crystal  space group  method  remark  bulk elastic modulus [GPa]
Sc2InN  P63/mmc  DFT (PBEsol)  -  108
RuPtO4  P21/c  MACE-MPA-0 (machine-learned potential)  -  197
ScAlTe₃  R-3, #148  DFT (PBEsol)  -  40
BaSr₃Au₄Sn₄  C2/m, #12  PET-MAD-S 1.6 (machine-learned potential)  doubtful: it relaxed to a cell whose proportions differ from the given one's by over 8%  46
Zr3Fe2Cu  P4/mmm  PET-OMat-S (machine-learned potential)  -  129
Ti₄Co₅Ag  P4/mmm, #123  SevenNet-l3i5 (machine-learned potential)  -  154
BaAgSn  P2₁3, #198  DFT (PBEsol)  -  42
Ti4C2SnPb  P2/m  DFT (PBEsol)  -  132